Computed values

| Compound | Symmetry | System | Functional | Remark | Result |
|---|---|---|---|---|---|
| β-SiC | - | B at the C position neighboring B at the C position, 3C polytype, charge -1, spin 1/2, about C2v symmetry, nucleus: C with 4 Si at 1.88 to 1.91 Å, 3.11 Å from the atom with the most spin, mean of 2 alike | HSE | - | isotropic ¹³C hyperfine coupling a 19.3 MHz; axial ¹³C hyperfine coupling b (A∥ = a + 2b) 5.00 MHz; net spin on the atom (in its Voronoi cell) 0.048 electrons; net s spin on the atom (in its PAW sphere) 0.004 electrons; net p spin on the atom (in its PAW sphere) 0.027 electrons |
| cubic C | Fd3̄m | Co at a substitutional site, charge -1, spin 1, about C3v symmetry, nucleus: C with 3 C at 1.49 to 1.52 Å and 1 Co at 1.76 Å, 1.76 Å from the atom with the most spin, mean of 3 alike | r²SCAN on HSE06 geometries | in a test radical the isotropic part was over 25% off the all-electron value | isotropic ¹³C hyperfine coupling a 8.01 MHz; axial ¹³C hyperfine coupling b (A∥ = a + 2b) 10.9 MHz |